First-principles data

AlN(10-10) passivated with one NH2 group on every outermost Al and one H atom on every outermost N, band of the umbrella of CH3 bonded to N (3 modes per cell) at the reacting site after the step N-H* + Hf(NEtMe)4 → N-Hf(NEtMe)3* + HNEtMe, 0.9 nm² supercell / r2SCAN+rVV10 (remark: not checked against measurements; noisy force constants; the product may have lower forms) / surface-normal component of the infrared intensity per cell 0.1 km/mol
vacant O site near the boundary between Al2O3 and GaN(0001), Ga-face (0001) GaN/a-Al2O3 interface 1, site 3.1 Å into the Al2O3, bonded to 3 Al / HSE06 hybrid DFT (remark: one site in one model) / total spin magnetisation in charge state +1 1 μB / R_min(Al-Al) across the vacancy (charge +1) 3.31 Å / largest Hirshfeld atomic magnetic moment, on Al, in charge state +1 0.38 μB
polar orthorhombic (Pca21) HfO2 with Ti on 25% of the cation sites, stress-free, one quasi-random Hf24Ti8O64 cell, uniform polarization reversal with the polar and spacer layers swapping roles / DFT-LDA (remark: not checked against measurements) / ΔE_sw (switching barrier) 61.5 meV per formula unit / energy offset of the reversed-polarization state from the starting state, without dopant migration -1.4 meV per formula unit / spontaneous polarization P_s (half the switched charge along c) 59.4 μC cm⁻²
transition state of the gas-phase ligand exchange Ru(Me-amd)2(CO)2 + Si2H6 → RuH(Me-amd)(CO)2 + CH3NC(CH3)N(CH3)SiH2SiH3, singlet path, step 1 of 2; Me-amd: N,N'-dimethylacetamidinate / ωB97X-D3(BJ) / Ru-N bond length (bond that breaks during the reaction) 2.07 Å / Mayer bond order for the ruthenium–nitrogen bond that undergoes cleavage in the reaction 0.67 / Si-H bond length (bond that breaks during the reaction) 1.49 Å / Mayer bond order for the silicon–hydrogen bond that undergoes cleavage in the reaction 0.81 / separation of the ruthenium and hydrogen atoms between which the reaction forms a bond 2.20 Å / MBO(Ru–H) for the bond formed during the reaction 0.10